Calculated properties

[Au(NH3)3(OH)]²⁺(aq), four-coordinate square planar, total spin 0 by B3LYP-D4/C-PCM with no outer waters → shortest bond length from Au to ammonia 2.048 Å, longest bond length from Au to ammonia 2.071 Å, bond length from Au to hydroxide 1.976 Å